{"formula": "AgAlSeS", "sg": "Cc", "case": "(110) surface, ending in S over Al and, on the other side, ending in Ag over Se and Ag", "xc": "r²SCAN", "average surface energy of the two slab faces [J m⁻²]": 0.47, "filled surface-state position with respect to the VB maximum [eV]": 0.21, "tensile surface stress averaged over both faces and all in-plane directions [N/m]": -0.1}
{"formula": "AlFe₃C", "sg": "R-3m, rhombohedral", "case": "neutral V(Al), aluminum-rich environment", "xc": "r²SCAN", "defect formation energy [eV]": 2.7}